DFT results

- β-Si3N4(0001) surface with 6.0 NH2 and 6.0 NH groups per nm², Si atom (in Cl4Si2; bonded to 3 Cl and Si, and to N of the surface) of the adsorbed product of the step N-H* + N-Si(SiCl3)Cl2* → (N)2Si(SiCl3)Cl* + HCl (earlier: Si2Cl6 binds at N-H and loses Cl as HCl; SiCl3 = trichlorosilyl), at a coverage of 0.67/nm²: r2SCAN+rVV10 (remark: the product may have lower forms) shortest Si–Cl bond 2.09 Å, longest Si–Cl bond length 2.17 Å, r(Si-Si) 2.35 Å, d(Si–N_surf) 2.07 Å, height relative to the topmost heavy atom of the surface before adsorption 1.7 Å
- pristine Al(111), Si atom (in Cl3Si; bonded to 3 Cl, and to Al of the surface) of reacted SiCl4 (split into Cl3Si (on Al) and Cl (on Al)), at a coverage of 0.91/nm²: r2SCAN+rVV10 (remark: other products may be lower) shortest Si–Cl bond 2.06 Å, longest Si–Cl bond length 2.19 Å, d(Si–Al_surf) 2.49 Å, height relative to the topmost heavy atom of the surface before adsorption 2.6 Å
- clean C54 TiSi2(001) surface, Si atom (bonded to 4 Cl) of intact adsorbed SiCl4, at a coverage of 0.64/nm²: r2SCAN+rVV10 (remark: the thin slab distorts; the surface is metastable, as it has a lower form; at best metastable, as a reacted form is lower) shortest Si–Cl bond 2.01 Å, longest Si–Cl bond length 2.06 Å, height relative to the topmost heavy atom of the surface before adsorption 3.6 Å
- pristine p(2×2)-reconstructed Si(100) with buckled dimers, Si atom (bonded to 3 Cl and Si, and to Si of the surface) of intact adsorbed Si2Cl6, at a coverage of 0.85/nm²: r2SCAN+rVV10 (remark: at best metastable, as a reacted form is lower) shortest Si–Cl bond 2.08 Å, longest Si–Cl bond length 2.26 Å, r(Si-Si) 2.47 Å, adsorbate–surface Si–Si bond length 2.35 Å, height relative to the topmost heavy atom of the surface before adsorption 1.9 Å